At the r2SCAN meta-GGA level, Rb3Ta(O2)4 (#121) (remark: signs depend on the cell's orientation) shows an electrooptic constant r63 of 1.71 pm/V and an electrooptic constant r41 of 0.25 pm/V.

At the r2SCAN and r2SCAN+rVV10 level, ZnGa2Te3Se (#1) (remark: signs depend on the cell's orientation) shows an electrooptic constant r41 of 4.61 pm/V, an electrooptic constant r63 of 4.59 pm/V, an electrooptic constant r52 of 4.54 pm/V, an electrooptic constant r23 of 1.19 pm/V, an electrooptic constant r42 of 0.85 pm/V and an electrooptic constant r51 of -0.83 pm/V.

According to r2SCAN meta-GGA, CaB3O5(OH) (#33) (remark: signs depend on the cell's orientation) has an electrooptic constant r23 of 1.39 pm/V, an electrooptic constant r42 of 1.05 pm/V, an electrooptic constant r51 of -0.62 pm/V, an electrooptic constant r13 of -0.41 pm/V and an electrooptic constant r33 of 0.17 pm/V.

According to r2SCAN meta-GGA, SrGeO3 (#19) (remark: signs depend on the cell's orientation) has an electrooptic constant r63 of 0.64 pm/V, an electrooptic constant r52 of 0.54 pm/V and an electrooptic constant r41 of 0.46 pm/V.

According to r2SCAN and r2SCAN+rVV10, SrCaZnSbAs (Cmc21) (remark: signs depend on the cell's orientation) has an electrooptic constant r42 of 0.79 pm/V, an electrooptic constant r23 of 0.22 pm/V, an electrooptic constant r13 of -0.20 pm/V, an electrooptic constant r51 of 0.16 pm/V and an electrooptic constant r33 of 0.10 pm/V.

At the r2SCAN meta-GGA level, KSr4(BO3)3 (#40) (remark: signs depend on the cell's orientation) shows an electrooptic constant r42 of 1.30 pm/V, an electrooptic constant r23 of 0.78 pm/V, an electrooptic constant r51 of -0.58 pm/V, an electrooptic constant r13 of -0.54 pm/V and an electrooptic constant r33 of -0.10 pm/V.

At the r2SCAN meta-GGA level, CuAu-ordered CuAlS2 (remark: signs depend on the cell's orientation) shows an electrooptic constant r13 of -0.79 pm/V and an electrooptic constant r51 of -0.24 pm/V.

At the r2SCAN meta-GGA level, GaAlN2 (P3m1) (remark: signs depend on the cell's orientation) shows an electrooptic constant r33 of 1.37 pm/V, an electrooptic constant r13 of -0.52 pm/V, an electrooptic constant r51 of -0.34 pm/V and an electrooptic constant r22 of -0.29 pm/V.

According to r2SCAN and r2SCAN+rVV10, Tl4SiS4 (Cc) (remark: signs depend on the cell's orientation) has an electrooptic constant r11 of -12.4 pm/V, an electrooptic constant r31 of -3.86 pm/V, an electrooptic constant r13 of -3.82 pm/V, an electrooptic constant r51 of -3.46 pm/V, an electrooptic constant r42 of -2.62 pm/V and an electrooptic constant r62 of 1.37 pm/V.

At the r2SCAN and r2SCAN+rVV10 level, Sr3GeSe4 (#25) (remark: signs depend on the cell's orientation) shows an electrooptic constant r51 of 80.3 pm/V, an electrooptic constant r42 of 15.1 pm/V, an electrooptic constant r33 of 7.58 pm/V, an electrooptic constant r13 of 6.51 pm/V and an electrooptic constant r23 of 0.57 pm/V.

At the r2SCAN meta-GGA level, AgZn3GaS5 (#1) (remark: signs depend on the cell's orientation) shows an electrooptic constant r11 of 2.52 pm/V, an electrooptic constant r21 of -1.18 pm/V, an electrooptic constant r31 of -1.16 pm/V, an electrooptic constant r53 of -1.10 pm/V, an electrooptic constant r62 of -1.06 pm/V and an electrooptic constant r22 of 0.28 pm/V.

At the r2SCAN meta-GGA level, Pb3ZrTi2O9 (#25) (remark: signs depend on the cell's orientation) shows an electrooptic constant r51 of -34.9 pm/V, an electrooptic constant r42 of -21.4 pm/V, an electrooptic constant r13 of -7.27 pm/V, an electrooptic constant r23 of -7.12 pm/V and an electrooptic constant r33 of -3.56 pm/V.